DFT results

r2SCAN meta-GGA predicts that the (010) surface of Mg2NiGa3 (Cmcm) (12.7 Å film) has a density of states within about 0.2 eV of the Fermi level of 0.394 states/eV per atom.